rhombohedral CsOsF₆ [R3̄m] was studied in SevenNet-0 (machine-learned potential) (remark: without LO-TO splitting), where its top zone-centre optical mode equals 617 cm-1.